parallel-plate capacitor of wurtzite-type AlN(0001) with both Mo(110) plates grounded, 8 cation planes thick, bcc Mo strained to fit the film, abrupt single-domain model, polarized from bottom to top, with one N moved from the film's outermost layer into the electrode at the bottom interface, one per 42 Å², neutral cell; r2SCAN+rVV10 (remark: not checked against measurements); minimum vacancy–nitrogen separation after structural relaxation 2.91 Å; minimum vacancy–molybdenum separation after structural relaxation 1.88 Å; minimum vacancy–aluminum separation after structural relaxation 1.69 Å; distance from the moved N to the nearest Mo (after relaxation) 1.94 Å